rhombohedral CaMn2O6Sn (R3, No. 146)
functional: r2SCAN+U
bulk modulus divided by modulus of rigidity: 2.21
compressional wave velocity: 6.75 km s⁻¹
shear sound velocity: 3.59 km s⁻¹
average acoustic velocity: 4.01 km s⁻¹
θD: 527 K
amorphous limit of the lattice thermal conductivity: 1.5 W/(m·K)

orthorhombic O10P2SrV2 (Fdd2, No. 43)
functional: r2SCAN+U
bulk modulus divided by modulus of rigidity: 1.76
compressional wave velocity: 7.22 km s⁻¹
shear sound velocity: 4.11 km s⁻¹
average acoustic velocity: 4.57 km s⁻¹
θD: 602 K
amorphous limit of the lattice thermal conductivity: 1.7 W/(m·K)

tetragonal CuGa4Zn (I4/mcm, No. 140)
functional: r2SCAN
remark: metallic, and in good metals electrons carry most of the heat
bulk modulus divided by modulus of rigidity: 1.94
compressional wave velocity: 4.42 km s⁻¹
shear sound velocity: 2.44 km s⁻¹
average acoustic velocity: 2.72 km s⁻¹
θD: 321 K
amorphous limit of the lattice thermal conductivity: 0.82 W/(m·K)

Mg2ZnAsN (P4/mmm)
functional: r2SCAN
bulk modulus divided by modulus of rigidity: 1.51
compressional wave velocity: 6.43 km s⁻¹
shear sound velocity: 3.82 km s⁻¹
average acoustic velocity: 4.23 km s⁻¹
θD: 516 K
amorphous limit of the lattice thermal conductivity: 1.3 W/(m·K)

LaGeSi (I-4m2)
functional: r2SCAN
remark: metallic, and in good metals electrons carry most of the heat
bulk modulus divided by modulus of rigidity: 4.36
compressional wave velocity: 4.05 km s⁻¹
shear sound velocity: 1.70 km s⁻¹
average acoustic velocity: 1.92 km s⁻¹
θD: 201 K
amorphous limit of the lattice thermal conductivity: 0.51 W/(m·K)

hexagonal C15Os5Tb12 (P-62m, No. 189)
functional: r2SCAN
remark: metallic, and in good metals electrons carry most of the heat
bulk modulus divided by modulus of rigidity: 1.86
compressional wave velocity: 4.67 km s⁻¹
shear sound velocity: 2.61 km s⁻¹
average acoustic velocity: 2.91 km s⁻¹
θD: 344 K
amorphous limit of the lattice thermal conductivity: 0.87 W/(m·K)

La2NS (R-3m)
functional: r2SCAN
remark: metallic, and in good metals electrons carry most of the heat
bulk modulus divided by modulus of rigidity: 2.00
compressional wave velocity: 5.28 km s⁻¹
shear sound velocity: 2.89 km s⁻¹
average acoustic velocity: 3.22 km s⁻¹
θD: 343 K
amorphous limit of the lattice thermal conductivity: 0.79 W/(m·K)

orthorhombic Mg2NiP (Amm2, No. 38)
functional: r2SCAN
remark: metallic, and in good metals electrons carry most of the heat
bulk modulus divided by modulus of rigidity: 2.13
compressional wave velocity: 6.08 km s⁻¹
shear sound velocity: 3.27 km s⁻¹
average acoustic velocity: 3.65 km s⁻¹
θD: 430 K
amorphous limit of the lattice thermal conductivity: 1.1 W/(m·K)

tetragonal GaLaRh2Si (P4/nmm, No. 129)
functional: r2SCAN
remark: metallic, and in good metals electrons carry most of the heat
bulk modulus divided by modulus of rigidity: 3.39
compressional wave velocity: 4.90 km s⁻¹
shear sound velocity: 2.26 km s⁻¹
average acoustic velocity: 2.54 km s⁻¹
θD: 288 K
amorphous limit of the lattice thermal conductivity: 0.76 W/(m·K)

Ba2Zn3AlGe4 (P-4m2)
functional: r2SCAN
remark: metallic, and in good metals electrons carry most of the heat
bulk modulus divided by modulus of rigidity: 1.48
compressional wave velocity: 4.39 km s⁻¹
shear sound velocity: 2.61 km s⁻¹
average acoustic velocity: 2.89 km s⁻¹
θD: 308 K
amorphous limit of the lattice thermal conductivity: 0.69 W/(m·K)

tetragonal Bi2LaRh (P4/nmm, No. 129)
functional: r2SCAN+rVV10
remark: metallic, and in good metals electrons carry most of the heat
bulk modulus divided by modulus of rigidity: 2.07
compressional wave velocity: 3.33 km s⁻¹
shear sound velocity: 1.81 km s⁻¹
average acoustic velocity: 2.02 km s⁻¹
θD: 201 K
amorphous limit of the lattice thermal conductivity: 0.43 W/(m·K)

triclinic AuF12Sb2Xe2 (P-1, No. 2)
functional: r2SCAN+rVV10
bulk modulus divided by modulus of rigidity: 1.87
compressional wave velocity: 2.35 km s⁻¹
shear sound velocity: 1.31 km s⁻¹
average acoustic velocity: 1.46 km s⁻¹
θD: 167 K
amorphous limit of the lattice thermal conductivity: 0.41 W/(m·K)

cubic FeHfRhSn (F-43m, No. 216)
functional: r2SCAN
remark: metallic, and in good metals electrons carry most of the heat
bulk modulus divided by modulus of rigidity: 2.24
compressional wave velocity: 4.77 km s⁻¹
shear sound velocity: 2.53 km s⁻¹
average acoustic velocity: 2.82 km s⁻¹
θD: 332 K
amorphous limit of the lattice thermal conductivity: 0.85 W/(m·K)

Na2Ge3P3 (C2/m)
functional: r2SCAN
bulk modulus divided by modulus of rigidity: 1.61
compressional wave velocity: 4.38 km s⁻¹
shear sound velocity: 2.55 km s⁻¹
average acoustic velocity: 2.83 km s⁻¹
θD: 298 K
amorphous limit of the lattice thermal conductivity: 0.66 W/(m·K)

cubic CrPtTi2 (Fm-3m, No. 225)
functional: r2SCAN
remark: metallic, and in good metals electrons carry most of the heat
bulk modulus divided by modulus of rigidity: 2.50
compressional wave velocity: 5.61 km s⁻¹
shear sound velocity: 2.86 km s⁻¹
average acoustic velocity: 3.21 km s⁻¹
θD: 392 K
amorphous limit of the lattice thermal conductivity: 1.1 W/(m·K)

trigonal Au2BaCaGa2 (P-3m1, No. 164)
functional: r2SCAN
remark: metallic, and in good metals electrons carry most of the heat
bulk modulus divided by modulus of rigidity: 3.01
compressional wave velocity: 3.21 km s⁻¹
shear sound velocity: 1.54 km s⁻¹
average acoustic velocity: 1.73 km s⁻¹
θD: 177 K
amorphous limit of the lattice thermal conductivity: 0.41 W/(m·K)

Sr2SnSe3 (Immm)
functional: r2SCAN+rVV10
bulk modulus divided by modulus of rigidity: 1.75
compressional wave velocity: 4.17 km s⁻¹
shear sound velocity: 2.38 km s⁻¹
average acoustic velocity: 2.64 km s⁻¹
θD: 255 K
amorphous limit of the lattice thermal conductivity: 0.52 W/(m·K)

monoclinic Ag4In2Zn (C2/m, No. 12)
functional: r2SCAN
remark: metallic, and in good metals electrons carry most of the heat
bulk modulus divided by modulus of rigidity: 3.34
compressional wave velocity: 3.49 km s⁻¹
shear sound velocity: 1.61 km s⁻¹
average acoustic velocity: 1.82 km s⁻¹
θD: 202 K
amorphous limit of the lattice thermal conductivity: 0.52 W/(m·K)

Sc3O2Se2 (C2/m)
functional: r2SCAN
remark: metallic, and in good metals electrons carry most of the heat
bulk modulus divided by modulus of rigidity: 1.86
compressional wave velocity: 6.07 km s⁻¹
shear sound velocity: 3.39 km s⁻¹
average acoustic velocity: 3.78 km s⁻¹
θD: 437 K
amorphous limit of the lattice thermal conductivity: 1.1 W/(m·K)

triclinic titanous sulfate (Ti2(SO4)3) (P-1, No. 2)
functional: r2SCAN+U
bulk modulus divided by modulus of rigidity: 1.57
compressional wave velocity: 5.25 km s⁻¹
shear sound velocity: 3.08 km s⁻¹
average acoustic velocity: 3.42 km s⁻¹
θD: 426 K
amorphous limit of the lattice thermal conductivity: 1.1 W/(m·K)

tetragonal As2Hf2Zr (P4/mbm, No. 127)
functional: r2SCAN
remark: metallic, and in good metals electrons carry most of the heat
bulk modulus divided by modulus of rigidity: 1.87
compressional wave velocity: 4.78 km s⁻¹
shear sound velocity: 2.67 km s⁻¹
average acoustic velocity: 2.97 km s⁻¹
θD: 332 K
amorphous limit of the lattice thermal conductivity: 0.79 W/(m·K)

orthorhombic GePd3 (Immm, No. 71)
functional: r2SCAN
remark: metallic, and in good metals electrons carry most of the heat
bulk modulus divided by modulus of rigidity: 4.69
compressional wave velocity: 4.35 km s⁻¹
shear sound velocity: 1.78 km s⁻¹
average acoustic velocity: 2.01 km s⁻¹
θD: 243 K
amorphous limit of the lattice thermal conductivity: 0.72 W/(m·K)

ZrTiAu4 (P4/mmm)
functional: r2SCAN
remark: metallic, and in good metals electrons carry most of the heat
bulk modulus divided by modulus of rigidity: 3.76
compressional wave velocity: 3.87 km s⁻¹
shear sound velocity: 1.71 km s⁻¹
average acoustic velocity: 1.93 km s⁻¹
θD: 220 K
amorphous limit of the lattice thermal conductivity: 0.59 W/(m·K)

monoclinic vanadium(V) oxide (V2O5) (C2/m, No. 12)
functional: r2SCAN+rVV10
bulk modulus divided by modulus of rigidity: 1.97
compressional wave velocity: 6.13 km s⁻¹
shear sound velocity: 3.37 km s⁻¹
average acoustic velocity: 3.76 km s⁻¹
θD: 485 K
amorphous limit of the lattice thermal conductivity: 1.3 W/(m·K)